First-principles data

intermetallic Mg2HfPt3 (space group P4/mmm) was studied in DFT (PBEsol), where its volume equals 16.4 Å³ per atom.
Within rVV10, titanium tin platinum sulfide (TiSnPtS6) (space group R3) (+1.2% biaxial strain in the (0001) plane) (remark: doubtful: the cells may differ in a second way, such as a distortion that only some of them made, so their differences needn't come from the stated change) is found to have an energy relative to the unstrained cell of 2.610 meV/atom.
Within r2SCAN meta-GGA, RbTaSe2 (space group P-6m2) is found to have a mean electron mass of 0.59 electron masses.
intermetallic Y3Ru2In (space group P4/mmm) was studied in DFT (PBEsol), where its lattice constant a equals 3.429 Å, its lattice constant c equals 10.80 Å, its density equals 7.628 g/cm³ and its mean distance to the nearest neighbour equals 2.957 Å.
intermetallic SrSc2In3 (space group P4/mmm) was studied in vdW-DF-cx, where its density of states within about 0.2 eV of the Fermi level equals 0.739 states/eV per atom.
Within DFT (PBEsol), scandium zinc aluminum oxide (ScZnAlO4) (space group Imma) is found to have an energy of formation of -2.79 eV per atom.
Pb4CdSe2Te3 (space group R3m) was studied in DFT (PBEsol), where its elastic constant C13 equals 39.84 GPa, its elastic constant C33 equals 69.24 GPa, its elastic constant C44 equals 27.62 GPa, its Poisson's ratio (Hill average) equals 0.313, its longitudinal speed of sound in a polycrystal equals 3.110 km/s and its transverse speed of sound in a polycrystal equals 1.623 km/s.
hafnium vanadium carbide (Hf2VC) (space group P6_3/mmc) was studied in DFT (PBEsol), where its computed band gap equals 0.00 eV.
Within HSE06 hybrid DFT, zirconium magnesium silicide (ZrMgSi) (space group P-6m2) is found to have a density of states within about 0.2 eV of the Fermi level of 0.209 states/eV per atom, a mean Fermi velocity of 5.301 10⁵ m/s, a shear modulus (Hill average) of 52.02 GPa, a Young's modulus (Hill average) of 132.8 GPa, an elastic constant C11 of 185.3 GPa and an elastic constant C12 of 86.77 GPa.
Within HSE06 hybrid DFT, stannite-type Cu2HgSnSe4 (+1.5% shear strain between [001] and [110]) is found to have a computed smallest direct gap of 0.303 eV. As measured, unstrained Cu2HgSnSe4 (tetragonal, I-42m) has a band gap of 0.17 eV.
Within HISS, intermetallic HfZrZn2 (space group P4/mmm) is found to have a lowest optical phonon at the zone centre (negative if imaginary) of 117.8 cm⁻¹.
Ta3TeS (space group Cmcm) was studied in SevenNet-l3i5 (machine-learned potential) (remark: doubtful: it includes the strain energy of another functional's geometry), where its energy of formation equals -0.51 eV per atom.
Within DFT (PBEsol), titanium nickel antimonide (TiNi5Sb) (space group P4/mmm) is found to have an energy of formation of -0.29 eV per atom.
Within r2SCAN meta-GGA, intermetallic AgInSn (space group P6_3mc) is found to have a density of 7.742 g/cm³, a mean distance to the nearest neighbour of 2.877 Å, a lattice constant a of 4.563 Å, a lattice constant c of 8.121 Å and a mean distance from the Ag site to its 7 nearest neighbours of 2.887 Å.
Within HSE06 hybrid DFT, nickel tantalum phosphide (NiTaP2) (space group P6_3/mmc) is found to have an energy of formation of -0.79 eV per atom.
magnesium indium hafnium oxide (MgIn2HfO6) (space group R3) (-3% uniaxial strain along [11-20]) was studied in HSEsol, where its computed smallest direct gap equals 4.152 eV.
strontium indium gallium selenide (SrInGaSe4) (space group I222) was studied in DFT (PBEsol) (remark: doubtful), where its mean electron mass equals 0.32 electron masses.
zinc hafnium oxide (ZnHfO3) (space group R-3) was studied in LDA+U, where its computed band gap equals 4.29 eV.
Within HSE06 hybrid DFT, hafnium tantalum niobium carbide (HfTa3Nb2C3) (space group P3m1) is found to have a computed band gap of 0.00 eV.
Within r2SCAN meta-GGA, intermetallic Zr4AlSn (space group I422) is found to have an energy of formation of -0.46 eV per atom.
magnesium zinc nitride (Mg2ZnN2) (space group I4/mmm) was studied in HSE06 hybrid DFT, where its computed smallest direct gap equals 1.404 eV.
intermetallic VAg4 (space group C2/m) was studied in HSE06 hybrid DFT, where its net moment equals 0.00 μB per atom.
Within DFT (PBEsol), B4 magnesium selenide (+2.25% uniaxial strain along [1-100]) is found to have a lowest optical phonon at the zone centre (negative if imaginary) of 54.13 cm⁻¹.
lithium zirconium sulfide (Li4ZrS4) (space group I-42m) was studied in DFT (PBEsol), where its bulk modulus equals 26 GPa.
AgCo2BO4 (space group I-42m) was studied in DFT (PBEsol) (remark: not the ground state), where its elastic constant C44 equals 50.10 GPa, its largest spin moment on one atom equals 2.395 μB, its Poisson's ratio (Hill average) equals 0.389, its longitudinal speed of sound in a polycrystal equals 6.098 km/s, its transverse speed of sound in a polycrystal equals 2.598 km/s and its elastic Debye temperature equals 404.4 K.
Sn5GeSi3C3 (space group Cm) was studied in r2SCAN meta-GGA, where its density equals 5.296 g/cm³, its mean distance to the nearest neighbour equals 2.228 Å, its lattice constant a equals 6.672 Å, its lattice constant b equals 11.55 Å, its lattice constant c equals 6.770 Å and its β of the conventional cell equals 109.1 °.
Within DFT (PBEsol), sodium manganese trichloride (space group R-3) (-3% biaxial strain in the (11-20) plane) is found to have a net moment of 1.00 μB per atom.
anti-Ruddlesden–Popper Ca4As2O (space group I4/mmm) was studied in r2SCAN meta-GGA, where its elastic constant C33 equals 119.2 GPa, its elastic constant C44 equals 41.52 GPa, its Poisson's ratio (Hill average) equals 0.206, its longitudinal speed of sound in a polycrystal equals 6.022 km/s, its transverse speed of sound in a polycrystal equals 3.665 km/s and its elastic Debye temperature equals 425.4 K.
Within HSE06 hybrid DFT, calcium copper oxide (Ca2CuO4) (space group I4/mmm) (on the lattice of Sr2CuO4) is found to have a lowest optical phonon at the zone centre (negative if imaginary) of 61.12 cm⁻¹.
intermetallic V2WMo (space group Fm-3m) (at 1.5 GPa) was studied in v2-sregTM, where its density of states within about 0.2 eV of the Fermi level equals 0.775 states/eV per atom and its mean Fermi velocity equals 5.861 10⁵ m/s.
In7N2P4As (space group R3m) (-1.5% uniaxial strain along [11-20]) was studied in PET-MAD-S 1.6 (machine-learned potential), where its volume equals 22.8 Å³ per atom.
Pt5Au (space group P4/mmm) was studied in HSE12, where its computed band gap equals 0.00 eV.